r²SCAN run on V3C2 (R-3c, no. 167) finished: computed band-gap energy = 0.00 eV
r²SCAN run on ScHfTi2Sb2 (I4mm, no. 107) finished: lattice parameter a = 3.989 Å, c-axis lattice parameter = 15.43 Å, mass density = 7.609 g/cc, average nearest-neighbor distance ⟨dNN⟩ = 2.860 Å, shortest nearest-neighbor distance = 2.821 Å